r²SCAN+rVV10 and r²SCAN gives orthorhombic CsPbCl3 in Pnma, No. 62 an electron Fröhlich coupling constant of 3.31, a polaron binding energy E_pol (electron) of 91 meV, a conduction-band polaron mass of 0.93 m0, a hole Fröhlich coupling constant of 2.73, a hole polaron binding energy of 74 meV and a polaron mass for holes of 0.51 m0.
r²SCAN + spin-orbit coupling predicts that hole-type charge carriers in Bi10Mo3O24 in C2, No. 5 (remark: The holes are so heavy that they may hop rather than move in bands, which the calculation assumes) has a thermoelectric power at 300 K and a carrier density of 1e+18 cm⁻³ of 729 μV K⁻¹, a thermoelectric power at 300 K and a carrier density of 1e+19 cm⁻³ of 531 μV K⁻¹, a thermoelectric power at 300 K and a carrier density of 1e+20 cm⁻³ of 332 μV K⁻¹ and a thermoelectric power at 300 K and a carrier density of 1e+21 cm⁻³ of 130 μV K⁻¹.
r²SCAN predicts that SrAl2As2O7 in R32, No. 155 (temperature: 600 K) has a phonon frequency below which 50% of the heat is carried of 62 cm-1 and a phonon frequency below which 90% of the heat is carried of 213 cm-1.
HSE06 + spin-orbit coupling predicts that hole-type charge carriers in Cu2MgSnTe4 in I-4, No. 82 has a thermoelectric power at 900 K and a carrier density of 1e+18 cm⁻³ of 20 μV K⁻¹, a thermoelectric power at 900 K and a carrier density of 1e+19 cm⁻³ of 350 μV K⁻¹, a thermoelectric power at 900 K and a carrier density of 1e+20 cm⁻³ of 224 μV K⁻¹ and a thermoelectric power at 900 K and a carrier density of 1e+21 cm⁻³ of 89 μV K⁻¹.
r²SCAN gives Na3Ca3InP4 in P6_3mc, No. 186 an rms displacement of P along c at 298 K of 0.115 Å and a u_rms of P perpendicular to c at 298 K of 0.118 Å.
r²SCAN predicts that La3AgSnS7 in P6_3, No. 173 (temperature: 300 K) has a lattice thermal conductivity κL in the a direction of 1.3 W m-1 K-1, a κL,b of 1.3 W m-1 K-1 and a lattice thermal conductivity along [001] of 2.2 W m-1 K-1.
r²SCAN + spin-orbit coupling predicts that holes in CaTa2O6 in C2/m has a thermoelectric power at 600 K and a carrier density of 1e+18 cm⁻³ of 774 μV K⁻¹, a thermoelectric power at 600 K and a carrier density of 1e+19 cm⁻³ of 576 μV K⁻¹, a thermoelectric power at 600 K and a carrier density of 1e+20 cm⁻³ of 380 μV K⁻¹ and a thermoelectric power at 600 K and a carrier density of 1e+21 cm⁻³ of 202 μV K⁻¹.
HSE06 + spin-orbit coupling gives K2Ag4S3 in C2/m, No. 12 an equilibrium electron-hole pair density of the undoped crystal at 600 K of 7e+15 cm^-3 and an equilibrium electron-hole pair density of the undoped crystal at 900 K of 2.4e+17 cm^-3.